Q: What does r2SCAN give for a rhodium-on-cobalt substitution in CoNb3 (space group Pm-3n) (1 in every 8 substituted)?
A: The substitution energy is -1.22 eV.

Q: What does HSE06 give for a (100)-oriented SnCdK2S4 surface (space group C2) (7.1 Å thick layer)?
A: The electron affinity is 3.31 eV.

Task: estimate the HSE06 result for the neutral tin vacancy (site 2 of 4) in ordered Sn0.25Ge0.6875Si0.0625 (space group P3m1) (48-atom cell, chemical potentials of the pure elements) (remark: doubtful: it includes the strain energy of another functional's geometry).
Answer: defect formation energy 0.02 eV

Q: What does r2SCAN give for the (100) surface of Pd7InSb2 (space group I4/mmm) (4.0 Å film)?
A: The density of states within about 0.2 eV of the Fermi level is 0.537 states/eV per atom.

Task: estimate the HSE06 result for InRhFeHf (space group F-43m).
Answer: density of states within about 0.4 eV of the Fermi level 0.098 states/eV per atom

Task: estimate the r2SCAN+SOC result for a neutral nitrogen-on-carbon antisite defect in CuZr4C2N (space group R-3m) (32-atom cell, chemical potentials of the pure elements) (remark: doubtful: it includes the strain energy of another functional's geometry).
Answer: defect formation energy -1.94 eV

Task: estimate the HSE06 result for a (001)-oriented CoAsTe surface (space group P2_13) (11.8 Å thick layer).
Answer: ionization energy 5.22 eV

Task: estimate the r2SCAN+rVV10 result for a zinc-on-cobalt substitution (3-fold site) in Co21Mn2B6 (space group Fm-3m) (1 in every 21 substituted).
Answer: density of states within about 0.4 eV of the Fermi level 0.833 states/eV per atom, spin polarisation near the Fermi level -52.88 %, net spin moment of the cell 35.89 μB and largest spin moment on one atom 3.641 μB